Simulation summary

We ran LDA on Sr₂CuGa (R3m, no. 160) and found that its density of states within about 0.2 eV of the Fermi level is 0.880 states/eV per atom.
We ran HSE06 on Ta3W (Pm-3n) and found that its density of states within about 0.2 eV of the Fermi level is 0.895 states/eV per atom.
We ran HSEsol on Hf₃TiCN₃ (Pmmm, no. 47) and found that its density of states within about 0.2 eV of the Fermi level is 0.285 states/eV per atom.
We ran rev-vdW-DF2 on LaPt2Al2 (I4/mmm) and found that its density of states within about 0.2 eV of the Fermi level is 0.655 states/eV per atom.